Calculated properties

r2SCAN meta-GGA predicts that an O atom (bonded to 3 In and 1 Zn at 1.98 to 2.28 Å) in a-InZnO (In:Zn = 5:1) (sample 5, generated by quenching, no defect introduced) (remark: such values missed their lab check; a learned potential made the glass) has a NQCC C_Q for ¹⁷O of 1.58 MHz and an EFG asymmetry parameter η of 0.70.
r2SCAN meta-GGA predicts that Au(Al) in monoclinic ordered Ga0.125Al0.875N (space group Cm, #8) (alloy with ordered site occupancy, 2a crystallographic site with 4 adjacent nitrogen atoms, 1.90 Å away on average) has a minimum Au–N interatomic distance in charge state +2 of 2.06 Å, an Au dopant offset from the lattice site at q = +2 of 0.02 Å, a minimum Au–N interatomic distance in charge state +1 of 2.13 Å, an Au dopant offset from the lattice site at q = +1 of 0.03 Å, a minimum Au–N interatomic distance in charge state 0 of 2.14 Å and an Au dopant offset from the lattice site at q = 0 of 0.04 Å.
r2SCAN meta-GGA predicts that an O atom (bonded to 2 In and 1 Ga; 3.99 Å from the defect) at an O vacancy with one H 3.5 Å away (charge -1; as H on metal; the missing O was bonded to 2 In and 1 Ga; the metals nearest to the vacant site are In at 1.7 Å, In at 1.8 Å, In at 2.1 Å, In at 3.0 Å and In at 3.6 Å) in amorphous phase of In-Ga-Zn-O with 4:1:1 cation stoichiometry (remark: such values missed their lab check; a learned potential made the glass; it may ionize in a larger cell; metals trap two of the electrons, and in HSE06 such forms are almost never as stable as charge +1) has a NQCC C_Q for ¹⁷O of 4.50 MHz and an EFG asymmetry parameter η of 0.65.
r2SCAN+rVV10 predicts that non-polar orthorhombic (Pbcn) HfO2 with Sr on 6.25% of the cation sites and Mo on 6.25% of the cation sites (stress-free, one quasi-random Hf28Sr2Mo2O64 cell) has an effective coordination number around O of 2.7 and a mean O bond length of 2.064 Å.
HSE06-D3(BJ)//r2SCAN+rVV10 with a CCSD(T) cluster correction predicts that the etch step (*O)3Si(OH) + HF(g) + H2O(g) → (*O)2SiF(OH) + *OH + H2O(g) (HF breaking the Si-O back bond, with H2O as the proton's relay) on SiO2 (amorphous) with 2.1 × 10¹⁴ OSiMe3/cm² and 2.1 × 10¹⁴ OH/cm² (initial d(Si-O) = 1.60, 1.61, 1.62, 1.65 Å at the reacting Si, 1.61 Å bond broken, cell area 1.45 nm²) (remark: not checked against measurements; one patch of a glass that a learned potential made; one site of one small amorphous model) has an E(slab with both reactants co-adsorbed) − E(slab) − ΣE(isolated molecules) of -0.99 eV and an energy of the separated products relative to the separated reactants of 0.87 eV.
r2SCAN meta-GGA gives an O atom (bonded to 2 In and 1 Ga; to 2 In and 2 Ga without the defect; 3.74 Å from the defect) at interstitial H (charge -1; as H on metal; nearest metals In at 1.8 Å, In at 2.0 Å, Ga at 3.1 Å, Ga at 3.5 Å and Ga at 3.7 Å) in a-InGaO (In:Ga = 1:1) (remark: such values missed their lab check; a learned potential made the glass; usually not the lowest form at this charge) a NQCC C_Q for ¹⁷O of 4.67 MHz and an EFG asymmetry parameter η of 0.66.
HSE06 hybrid DFT predicts that the (Y(Hf) + Cu(i)) complex in monoclinic HfO2 (space group P21/c, #14) (charge -1, spin 1/2, about C1 symmetry, nucleus: Y with 7 O at 2.17 to 2.33 Å, part of the defect, 3.39 Å from the atom with the most spin) (remark: hardly checked against measurements for such a metal; this charge is never the stable one; the isotropic part lacks core polarization) has a ⁸⁹Y principal hyperfine coupling constant (smallest in magnitude) of -0.01 MHz, a ⁸⁹Y HFC principal value (middle in magnitude) of 0.03 MHz and a largest-magnitude principal value of the ⁸⁹Y hyperfine tensor of -0.17 MHz.
rev-vdW-DF2 gives dissociation of adsorbed Ti(CH3)Cl3 into adsorbed TiCl3 and CH3 on the Si-terminated (111) surface of C54 TiSi2 carrying 17.6 Ti atoms per nm² (slab area 1.36 × 10⁻¹⁴ cm² per cell) (remark: this method missed its lab check on clean surfaces' barriers; the clean surface's value is doubtful) a transition-state destabilization relative to the clean surface, both energies referenced to the gas (positive = less stable) of -3.84 eV.